Within optB88-vdW, yttrium on the zirconium site (site 2 of 2) in hafnium zirconium oxide (HfZr3O8) (Pmm2) (1 in every 6 substituted) (remark: doubtful: the moment doesn't fit the electron count, so bands are partly filled on this k-mesh) is found to have a net spin magnetic moment per cell of 0.656 μ_B and a largest atomic spin magnetic moment of 0.072 μ_B.

Within PBE, a neutral In vacancy (site 1 of 2) in bixbyite In2O3 (Ia-3) (40-atom cell) is found to have a net spin magnetic moment per cell of 3 μ_B and a largest atomic spin magnetic moment of 0.362 μ_B.

F substituting for O (site 2 of 4) in HfTiO4 (P21/m) (6.25% F) was studied in PBEsol, where its net spin magnetic moment per cell equals 1 μ_B and its largest atomic spin magnetic moment equals 0.481 μ_B.

Within LDA, arsenic on the tellurium site in potassium tin telluride (K4SnTe4) (P-43m) (doped with 25% arsenic) is found to have a net spin magnetic moment per cell of 1 μ_B and a largest atomic spin magnetic moment of 0.781 μ_B.

A neutral Al vacancy (site 2 of 2) in AlGaN2 (P3m1) (32-atom cell) was studied in PBEsol (remark: doubtful: the moment doesn't fit the electron count, so bands are partly filled on this k-mesh), where its net spin magnetic moment per cell equals 2.103 μ_B and its largest atomic spin magnetic moment equals 0.434 μ_B.

A neutral B interstitial in LaFe4Sb12 (Im-3) (34-atom cell) was studied in PBE (remark: doubtful), where its net spin magnetic moment per cell equals 0.710 μ_B and its largest atomic spin magnetic moment equals 0.276 μ_B.

Within PBE+D3(BJ), a neutral iodine monovacancy (site 3 of 4) in magnesium mercury iodide (MgHgI4) (P21/m) (simulation box of 24 atoms) (remark: doubtful) is found to have a net spin magnetic moment per cell of 0.119 μ_B and a largest atomic spin magnetic moment of 0.029 μ_B.

As substituting for Te (site 2 of 4) in InGaSeTe (P3m1) (25% As) was studied in PBE+D3(BJ) (remark: doubtful), where its net spin magnetic moment per cell equals 0.139 μ_B and its largest atomic spin magnetic moment equals 0.035 μ_B.

A neutral sulfur-on-indium antisite defect (site 1 of 2) in indium monosulfide (P-6m2) (simulation box of 32 atoms) was studied in PBEsol+D3(BJ) (remark: doubtful: the moment doesn't fit the electron count, so bands are partly filled on this k-mesh), where its net spin magnetic moment per cell equals 0.542 μ_B and its largest atomic spin magnetic moment equals 0.290 μ_B.

Tantalum on the tungsten site (site 1 of 2) in tungsten molybdenum sulfide (W3MoS8) (P-6m2) (doped with 16.7% tantalum) was studied in r2SCAN (remark: doubtful), where its net spin magnetic moment per cell equals 0.179 μ_B and its largest atomic spin magnetic moment equals 0.079 μ_B.

Cadmium on the yttrium site (site 1 of 2) in yttrium indium nitride (Y3InN4) (R-3m) (1 in every 12 substituted) was studied in LDA (remark: doubtful), where its net spin magnetic moment per cell equals 0.001 μ_B and its largest atomic spin magnetic moment equals 0.000 μ_B.

Within r²SCAN+D3(BJ), nitrogen on the sulfur site in rock salt strontium sulphide (Fm-3m) (1 in every 27 substituted) is found to have a net spin magnetic moment per cell of 1 μ_B and a largest atomic spin magnetic moment of 0.874 μ_B.